{"compound": "tetragonal triiron boride", "space_group": "#82", "method": "r²SCAN", "B atomic magnetic moment μ(B) [Bohr magnetons]": -0.22}